Computed values

Experiment gives CaF2 (Fm-3m) an ionisation energy of 11.96 eV (printed as work function, counted from valence band top). Calculations on the (3 1 1) face of cubic calcium fluoride (6.5 Å film) with HISS yield an ionization potential of 10.50 eV.